Compound  Space group  Case  Method  Remark  Result
gas-phase reaction Se(NHMe)2 → SeH(NHMe) + HN=CH2  -  -  ωB97M(2)//PBE0-D3(BJ)  not checked against measurements  ΔH‡_298K for a single step 214.3 kJ mol⁻¹
amorphous In-Ga-Zn oxide (In:Ga:Zn = 5:1:3)  -  O atom (neighbours Zn at 1.97 Å (which has 4 O), In at 2.13 Å (5 O), In at 2.22 Å (4 O), In at 2.35 Å (6 O); 2.66 Å from the defect) at an O vacancy (charge 0; the missing O was bonded to 3 In and 1 Ga; nearest metals In at 2.0 Å, In at 2.1 Å, In at 2.3 Å, Ga at 2.6 Å and In at 3.5 Å)  r²SCAN with a full core hole  such values missed their lab check; a learned potential made the glass; it may ionize in a larger cell  shift in the O K-edge absorption threshold with respect to the same atom without the defect -0.50 eV; O K-edge absorption centroid shift relative to the same atom without the defect -0.33 eV
amorphous phase of In-Ga-Zn-O with 4:2:3 cation stoichiometry  -  O atom (bonded to 3 In and 1 Zn at 1.92 to 2.22 Å), sample 5, generated by quenching, no defect introduced  r²SCAN with semicore states  such values missed their lab check; a learned potential made the glass  ¹⁷O C_Q 2.36 MHz
zinc-blende indium monoarsenide  F-43m, cubic  germanium atom occupying an indium lattice site, defects of charge +1 at 1 × 10²⁰ cm⁻³, no scattering by free electrons or holes  PBEsol (partly with r²SCAN force constants) + T-matrix and Boltzmann transport  the same calculation in r2SCAN missed its lab check on dopants that give free carriers; the defect's scattering is probably a little low; the host's gap nearly or wholly closes in this functional  lattice thermal conductivity (LTC) at T = 200 K 25.2 W/m·K; lattice thermal conductivity (LTC) at T = 400 K 11.8 W/m·K; lattice thermal conductivity (LTC) at T = 600 K 7.37 W/m·K
unpassivated surface of amorphous InGaZnO4  -  etch step CF3I(g) → CF3 (on 1 O) + I (on 2 Zn) (CF3I breaking its C-I bond), 1.16 nm² supercell  HSE06-D3(BJ)//r²SCAN+rVV10  not checked against measurements; one patch of a glass that a learned potential made  ΔE_ads prior to reaction (< 0 when bound) -1.02 eV; energy change on forming the product from the separated reactants -3.16 eV
the gas-phase reaction Si(CH3)3(N(CH3)2) + HOSiH2OSiH2OH → Si(CH3)3(OSiH2OSiH2OH) + HN(CH3)2  -  second reactant: a molecular model of a pair of neighbouring silanols; surface modeled: silica  PW6B95-D3(BJ)//ωB97X-D3(BJ)  not checked against measurements  298 K reaction enthalpy -76.9 kJ mol⁻¹
rearranged bare monoclinic HfO2(001) after adsorption of 8.5 HF/nm²  -  removal of one surface atom as HfF4(g), surface unit cell of 1.05 nm²  HSE06//r²SCAN+rVV10  not checked against measurements; a rebuilt layer, which a real surface needn't reach; an upper bound  lowest-energy removal cost among the sites examined, any ligands taken off the surface 3.82 eV
(541) symmetric tilt boundary in a Σ21 [-111] bicrystal of fcc Ag  -  -  r2SCAN  not checked against measurements; may depend on the cell's size  work of separation per unit area 1.68 J/m²
hafnium zirconate  Pc, monoclinic  nitrogen interstitial defect, polar orthorhombic phase, Hf and Zr in alternate (001) planes, charge +3, C1 symmetry, atom: the defect's N, with 3 O, 2 Hf and 1 Zr as neighbours  r2SCAN  -  highest single-atom vibrational wavenumber with all other atoms frozen 922 cm-1; Einstein-oscillator wavenumber ν̃_E for one atom vibrating along its second-stiffest axis in an otherwise rigid lattice 673 cm-1; Einstein wavenumber along the softest principal axis (all other atoms fixed) 629 cm-1
reaction Ni(iPr-amd)2* → Ni(iPr-amd)* + iPr-amd* on Si-terminated NiSi2(111)  -  iPr-amd: N,N'-diisopropylacetamidinate  RPBE//rev-vdW-DF2  this method puts whole depositions too far uphill  reaction energy E_rxn, non-interacting separate adsorbates -2.35 eV
a-WO3 surface (4.1 OH nm⁻²) representing the native oxide of tungsten  -  reaction C4H9S* + H2O → BuSH + OH* at a full inhibitor layer of butanethiol (bound by BuSH + OH* → C4H9S* + H2O; 4.1 per nm²), lateral cell area 1.46 nm², under 10 Pa of gas  transition-state theory on optB88-vdW//r²SCAN+rVV10  r2SCAN+rVV10 missed its lab check on layers' densities and losses; an approximate top, which may be no true saddle; one patch of a glass that a learned potential made; the loss may only thin the layer; with estimated vibrations  lg(r_net / s⁻¹) per site, competing pathways excluded, T = 150 °C -9.2; lg(r_net / s⁻¹) per site, competing pathways excluded, T = 250 °C -6.8; lg(r_net / s⁻¹) per site, competing pathways excluded, T = 350 °C -5.2; lg(r_net / s⁻¹) per site, competing pathways excluded, T = 450 °C -4.0
amorphous Ta2O5 with 4.7 OH/nm²  -  reaction O-H* + MoCl5 → O-MoCl4* + HCl at a full inhibitor layer of butylphosphonic acid (bound by BuPO3H2 + OH* → PC4H10O3* + H2O; 4.7 per nm²), less one molecule per cell,, 1.27 nm² surface unit cell  HSE06-D3(BJ)//r²SCAN+rVV10  not checked against measurements; from a constrained structure, not a true saddle; one patch of a glass that a learned potential made; the reference layer relaxed to a lower form; the slab has a lower form  apparent barrier (transition state vs. separated reactants) 1.18 eV; activation energy from the adsorbed state 2.49 eV; ΔETS, inhibited minus uninhibited surface, each at its best site 3.63 eV
amorphous Al2O3 with 7.2 OH/nm²  -  reaction O-H* + Hf(NMe2)4 → O-Hf(NMe2)3* + HNMe2 (Hf(NMe2)4 = tetrakis(dimethylamido)hafnium) at a full inhibitor layer of acetylacetone (enol) (bound by Hacac + OH* → C5H7O2* + H2O; 3.6 per nm²), less one molecule per cell,, 1.11 nm² surface unit cell  optB88-vdW//r²SCAN+rVV10  not checked against measurements; one patch of a glass that a learned potential made; the separated products may be too high; the slab has a lower form  reaction energy including product desorption, relative to the separated reactants -0.54 eV
Hf0.5Zr0.5O2 with the monoclinic P21/c structure, Zn acceptors on 3.12% of the cation sublattice, O-site vacancies (1.56%) providing charge compensation  -  εxx = εyy = -2% referred to the polar phase's (111) plane, this phase's own lowest-energy orientation, one SQS realization, Zr16Hf15ZnO63  r²SCAN+rVV10  the monoclinic phase is strongly distorted  ECN(O) 3.3; average bond length lav of O 2.119 Å
otherwise bare Si(001)-(2×1) with one P atom immediately beneath the site  -  reaction H* + H* → H2(g) (recombinative desorption) at neighbouring atoms of two dimers in one row (Si-H and Si-H), surface cell area 2.36 nm²  HSE06-D3(BJ)//r²SCAN+rVV10  not checked against measurements; a bare dimer is flat rather than buckled in some state; its electronic state is in doubt  reaction energy to the separated products 2.06 eV; reaction energy to the adsorbed products, before desorption 2.24 eV
otherwise H-covered 4H-SiC(11-20)  -  reaction C3H8(g) → CH(CH3)2* + H* (dissociative adsorption; CH(CH3)2 goes to the Si atom and H to the C atom) at two bonded surface atoms (bare Si and bare C), 1.07 nm² cell  HSE06-D3(BJ)//r²SCAN+rVV10  r2SCAN+rVV10 missed its lab check on barriers; a lower path may exist  activation barrier relative to the adsorbed state 1.32 eV; apparent activation energy (TS relative to the separated reactants) 0.83 eV; reverse reaction barrier 3.37 eV; overall reaction barrier, maximum energy rise from any state to a subsequent state 1.32 eV
dissociation of adsorbed CHOH into adsorbed COH and H on Mo(321)  -  -  RPBE//rev-vdW-DF2  not checked against measurements  reaction energy E_rxn, non-interacting separate adsorbates -0.74 eV
elemental silicon  Fd-3m, cubic  intrinsic stacking fault (ISF) on (111), at an electron carrier density ne of 10×10^20 cm^-3  r2SCAN  -  dilatation normal to the fault plane 0.007 Å
elementary step MoO(NH3)Cl2* → MoO(HCl)(NH2)Cl* on β-Mo2N(001) with Mo/N termination  -  -  rev-vdW-DF2  this method missed its lab check; only an estimate, as no saddle converged  reaction barrier measured from the adsorbed reactant 1.96 eV
splitting of adsorbed SiF into fluorine and silicon adatoms on the CoSi(100) face with a mixed cobalt and silicon termination  -  -  r²SCAN+rVV10//rev-vdW-DF2  the same calculation in rev-vdW-DF2 missed its lab check; the slab's lower magnetic state isn't used  reaction barrier measured from the adsorbed reactant 1.02 eV
clean Pt(111)  -  reaction MoO2Cl2 → MoO2Cl* + Cl* at a full inhibitor layer of aniline (bound by aniline → aniline*; 1.8 per nm²), less one molecule per cell,, 1.67 nm² surface unit cell  r²SCAN+rVV10  not checked against measurements  apparent barrier (transition state vs. separated reactants) -1.90 eV; activation energy from the adsorbed state 0.18 eV; ΔETS, inhibited minus uninhibited surface, each at its best site -0.31 eV; energy of the adsorbed products relative to the separated reactants -2.29 eV
gaseous InMe2F  -  name: fluorodimethylindium  ωB97X-D3(BJ)  -  net atomic charge of indium in the Hirshfeld scheme 0.70 e; net Hirshfeld charge of each methyl (CH3) ligand -0.15 e; net atomic charge of fluorine in the Hirshfeld scheme -0.41 e
the gas-phase dissociative electron attachment e⁻ + InMe2(NSi2H6) → InMe(NSi2H6) + CH3⁻  -  -  PBE0-D3(BJ)//ωB97X-D3(BJ)  not checked against measurements  thermodynamic threshold energy at 0 K 2.68 eV
amorphous phase of In-Ga-Zn-O with 2:2:1 cation stoichiometry  -  O atom (bonded to 3 In and 1 Zn at 1.93 to 2.61 Å), sample 8, generated by quenching, no defect introduced  r2SCAN  such values missed their lab check; a learned potential made the glass  ¹⁷O C_Q 2.25 MHz; quadrupolar asymmetry parameter ηQ 0.67